Computed values

When C substituting for Si at the (113) twin boundary in C54 TiSi2 (1.4 solute atoms per nm², with a the shortest axis and c the longest) is calculated with DFT (r2SCAN) (remark: not checked against measurements), the most-stable-site segregation energy, bulk TiSi2 same-site reference, negative when bound is -1.82 eV.